vacancy-compensated Lu-doped Pca2₁ ZrO<sub>2</sub>, Lu on 6.25% of cation sites and vacancies on 1.56% of O sites, (001) epitaxial film, biaxial strain of 0%, alloy modelled by one Zr<sub>30</sub>Lu<sub>2</sub>O<sub>63</sub> SQS, spatially uniform switching where the spacer layers turn polar and the polar layers turn into spacers by r2SCAN+rVV10 (remark: this method missed its lab check; real films switch at far lower fields) → intrinsic coercive field from the path's steepest slope (forward) 7.7 MV/cm, intrinsic coercive field from the path's steepest slope (backward) 6.4 MV/cm